DFT results

We ran HSE06 on the Bi_In defect in bixbyite diindium trioxide (on In bonded to 6 O at 2.19 Å on average, magnetization 1 μB per cell at charge +1 and 0 μB per cell at charge 0) (remark: such values missed their lab check) and found that its Franck–Condon relaxation energy in charge state +1 after a vertical transition from charge state 0 is 0.76 eV, its Huang–Rhys S of the final charge state +1 after a vertical transition at the geometry of charge state 0 is 14, its effective harmonic phonon energy of the q = +1 potential energy curve in the +1/0 configuration coordinate diagram is 48 meV, its Franck–Condon relaxation energy in charge state 0 after a vertical transition from charge state +1 is 0.73 eV, its Huang–Rhys S of the final charge state 0 after a vertical transition at the geometry of charge state +1 is 14 and its effective harmonic phonon energy of the q = 0 potential energy curve in the +1/0 configuration coordinate diagram is 48 meV.
We ran HSE06 on the N_O defect in monoclinic gallium sesquioxide (on O bonded to 3 Ga at 1.87 Å on average, magnetization 0 μB per cell at charge +1 and 1 μB per cell at charge 0) (remark: a lower electronic state was found; such values missed their lab check) and found that its Franck–Condon relaxation energy in charge state +1 after a vertical transition from charge state 0 is 2.27 eV, its Huang–Rhys S of the final charge state +1 after a vertical transition at the geometry of charge state 0 is 28, its effective harmonic phonon energy of the q = +1 potential energy curve in the +1/0 configuration coordinate diagram is 81 meV and its effective harmonic phonon energy of the q = 0 potential energy curve in the +1/0 configuration coordinate diagram is 33 meV.
We ran r2SCAN on the Cu_Si defect in alpha-quartz silicon(IV) oxide (net spin moment: 3 μB for charge 0, 2 μB for charge -1) (remark: such values missed their lab check) and found that its Franck–Condon relaxation energy in charge state 0 after a vertical transition from charge state -1 is 0.80 eV, its Huang–Rhys S of the final charge state 0 after a vertical transition at the geometry of charge state -1 is 24, its effective harmonic phonon energy of the q = 0 potential energy curve in the 0/-1 configuration coordinate diagram is 22 meV, its Franck–Condon relaxation energy in charge state -1 after a vertical transition from charge state 0 is 0.90 eV, its Huang–Rhys S of the final charge state -1 after a vertical transition at the geometry of charge state 0 is 26 and its effective harmonic phonon energy of the q = -1 potential energy curve in the 0/-1 configuration coordinate diagram is 25 meV.
When Zr on Hf's site next to a vacancy of O in monoclinic HfO2 [P21/c] (on the O site with 3 Hf neighbours at a mean 2.08 Å, net spin 0 μB at charge +2 and 1 μB at charge +1) is calculated with HSE06 (remark: such values missed their lab check), the Franck–Condon relaxation energy in charge state +2 after a vertical transition from charge state +1 is 1.22 eV, the Huang–Rhys S of the final charge state +2 after a vertical transition at the geometry of charge state +1 is 37, the effective harmonic phonon energy of the q = +2 potential energy curve in the +2/+1 configuration coordinate diagram is 27 meV, the Franck–Condon relaxation energy in charge state +1 after a vertical transition from charge state +2 is 1.20 eV, the Huang–Rhys S of the final charge state +1 after a vertical transition at the geometry of charge state +2 is 36 and the effective harmonic phonon energy of the q = +1 potential energy curve in the +2/+1 configuration coordinate diagram is 28 meV.